Fe3PdNi6 [P21/m] / r²SCAN / magnetization M 1.38 Bohr magnetons per atom
HfZr7V6Fe6W4 [R3m] / r²SCAN / magnetization M 0.36 Bohr magnetons per atom
Rb2CuCl2Br2 [Cmce], (110) surface, 9.8 Å slab / LDA+U (remark: doubtful) / magnetization M 0.14 Bohr magnetons per atom
RuCoNiAl, (100)-oriented film, thickness ≈ 7 Å, Pt substituted for the outermost Al / HSE06 / magnetization M 1.20 Bohr magnetons per atom
RuCu6Ni2 [Immm] / HSE06 / magnetization M 0.37 Bohr magnetons per atom
KScRu2O6 [Imm2], (100) surface, 8.4 Å film / BEEF-vdW (remark: doubtful: the run may have ended in a false, metastable or unconverged electronic or spin state) / magnetization M 0.29 Bohr magnetons per atom
UFe2CSi [Cmcm] / LDA / magnetization M 0.10 Bohr magnetons per atom
CrAs2 [C2/m], (100) surface, 15.3 Å film / PBEsol / magnetization M 0.13 Bohr magnetons per atom